DFT results

compound, space group, case, method, remark, result, experiment
CuCrAs₂S₆, C2, -, r2SCAN+rVV10, -, theoretical density 3.80 g/cm^3; energy above the convex hull of competing phases 158 meV/atom; cohesive energy 3.53 eV atom⁻¹, -
Sr₁₂Al₁₄O₃₃, I4̄, N atom occupying an O lattice site, "r2SCAN, against HSE06's band edges", -, "donor level below the CBM 1.56 eV; ionization energy of the deepest defect level, measured from the nearer band edge 1.28 eV; acceptor ionization energy ΔEA from the valence band edge 1.28 eV; classical capture barrier 0.03 eV; acceptor-related photoluminescence band maximum ħω_max 0.40 eV", -
MgHgZn2S4, I-42m, interstitial N, "the study of a defect (r2SCAN, against HSE06's band edges)", -, ΔEf of the defect at midgap under optimal growth conditions for its formation 3.92 eV; midgap interstitial formation energy E_form relative to the elemental phase 2.89 eV, -
Ra3Bi2O8, R-3m, -, r2SCAN, -, formation energy -1.9 eV atom⁻¹, -
Co₃Ru₄, R3̄m, -, r2SCAN, -, mean E_vac for a set of vacancies 2.04 eV, -
Zr₂Ni₃P₃, Pnma, -, r2SCAN, -, cell volume per atom 14 Å3/atom, -
PtTe (101), P4₂/m, -, r2SCAN+rVV10, -, surface formation energy 1.0 J/m^2, -
rutile SnO₂, P4₂/mnm, -, HSEsol, -, formation energy -1.8 eV atom⁻¹, "formation enthalpy = -138.8 kcal/mol, or -2.006 eV/atom (rutile)"
AgSbTeO6, P-31c, -, HSE06, -, calculated Eg (direct) 1.90 eV; calculated energy gap including spin-orbit interaction 1.85 eV, -
Mg4ZnO5, C2/m, (31-2) surface, the study of adsorption in HSE06+D4 (starting from r2SCAN's structures), -, HSE06-D4 adsorption energy of H₂O -0.62 eV; HSE06-D4 adsorption energy of NH₃ -0.62 eV; adsorption energy of H₂O relative to that of NH₃ at the HSE06-D4 level -0.01 eV, -
Co₃Pt₅, Cmmm, Zn at an interstitial site, r2SCAN, "with one Co atom pushed out of its site, with the framework broken", interstitial zinc binding energy -1.54 eV, -
CaPdAl, Pbcm, (100) surface, r2SCAN, -, workfunction 2.6 eV, -
Sr₃Nb₄O₁₂ (100), Im3̄, -, r2SCAN, -, surface formation energy 1.1 J/m^2, -
Zr₈Pd₃In (106), P4/mmm, -, r2SCAN, -, surface formation energy 1.6 J/m^2, -
Zr2GaN, P63/mmc, -, HSE06, -, total magnetic moment per atom 0.0 μB/atom, -
Sc3AuN, Imma, neutral N vacancy, r2SCAN, -, total magnetic moment difference (cell with one vacancy minus perfect cell) 0.00 Bohr magnetons, -